First-principles data

CsPtSb (P6_3/mmc) by PBE -> density 6.96 g/cm³, energy above competing phases 48 meV/atom, cohesive energy 3.35 eV/atom, states at Fermi level 0.90 per eV per atom
AcOI (P4/nmm) by r2SCAN+D4 -> density 7.37 g/cm³, energy above competing phases -183 meV/atom
AcGaGe (Imma) by r²SCAN -> density 7.93 g/cm³, cohesive energy 4.19 eV/atom, states at Fermi level 0.253 per eV per atom
MgAlBO4 (Pnma) by r²SCAN -> density 3.60 g/cm³, cohesive energy 6.25 eV/atom; vs observed: density 3.48 g/cm³ (sinhalite, specific gravity)
TiNiSi-type LaPdSn by r2SCAN+rVV10 -> density 8.33 g/cm³, energy above competing phases 18 meV/atom, cohesive energy 5.03 eV/atom, states at Fermi level 0.79 per eV per atom
Fe3ZnAlB3 (Cmcm) by r²SCAN -> density 6.48 g/cm³, cohesive energy 4.95 eV/atom, states at Fermi level 0.176 per eV per atom
SrCu2Ga (R-3m) by PBE -> density 5.53 g/cm³, energy above competing phases -22 meV/atom, cohesive energy 3.08 eV/atom, states at Fermi level 0.50 per eV per atom
CsCl-type CsBr (Pm-3m) by vdW-DF3-opt2 -> density 4.61 g/cm³; vs observed: density 4.44 g/cm³ (cubic)
RbKAl2Ge2 (P-3m1) by r²SCAN -> density 3.00 g/cm³, energy above competing phases 43 meV/atom, cohesive energy 2.97 eV/atom
TlGdO2 (R-3m) by r²SCAN -> density 9.36 g/cm³, energy above competing phases 101 meV/atom, cohesive energy 5.42 eV/atom
MgAl2GeAs4 (I-4) by r²SCAN -> density 3.94 g/cm³, energy above competing phases 32 meV/atom, cohesive energy 3.50 eV/atom
ThCr2Si2-type BaPd2As2 (I4/mmm) by r²SCAN -> density 7.81 g/cm³, energy above competing phases 26 meV/atom, cohesive energy 4.02 eV/atom, states at Fermi level 0.43 per eV per atom